First-principles data

ωB97M-V/SMD//B3LYP-D4 predicts that the intermediate in the aqueous oxidation of the Ge-Ge bond of GeH(OH)2-GeH3 (a cluster model of germanium) by ClO⁻ (3 further explicit waters, etchant at 1 mol/L, multistep oxidation; at this point: adduct) has a Wiberg bond order (WBO) of the germanium–germanium bond to the leaving group of 0.91, a charge of the central Ge in Knizia's intrinsic atomic orbital scheme of 1.02 e and an IAO charge on the leaving Ge of 0.23 e.
ωB97M-V/SMD//B3LYP-D4 gives the second transition state in the aqueous cleavage of the Ge-Ge bond of Ge(GeH3)2(OH)-GeH3 (a cluster model of germanium) by water (helped by NH3) (3 further explicit waters, etchant at 1 mol/L, associative path; at this point: Ge-Ge breaks) a Wiberg bond order (WBO) of the germanium–germanium bond to the leaving group of 0.33, a charge of the central Ge in Knizia's intrinsic atomic orbital scheme of 0.79 e and an IAO charge on the leaving Ge of -0.29 e.
ωB97M-V/SMD//B3LYP-D4 gives the first intermediate in the aqueous oxidation of the Ge-Ge bond of GeH2(OH)-GeH3 (a cluster model of germanium) by H2SO5 (3 further explicit waters, etchant at 1 mol/L, its parts already together, multistep oxidation; at this point: adduct) a Wiberg bond order (WBO) of the germanium–germanium bond to the leaving group of 0.98, a charge of the central Ge in Knizia's intrinsic atomic orbital scheme of 0.65 e and an IAO charge on the leaving Ge of 0.30 e.
ωB97M-V/SMD//B3LYP-D4 gives the second transition state in the aqueous cleavage of the Ge-Ge bond of Ge(OH)2-Ge on an edge of a ten-atom cage cut from germanium and capped with H, as on a (100) face (a cluster model of germanium) by F⁻ (3 further explicit waters, etchant at 1 mol/L, associative path; at this point: Ge-Ge breaks) a Wiberg bond order (WBO) of the germanium–germanium bond to the leaving group of 0.08, a charge of the central Ge in Knizia's intrinsic atomic orbital scheme of 1.36 e and an IAO charge on the leaving Ge of -0.39 e.